Simulation summary

| Formula | Space group | Case | Functional | Surface energy per unit area [J/m2] |
|---|---|---|---|---|
| ScHfTaO6 | P321 | (10-10) surface | r2SCAN | 1.4 |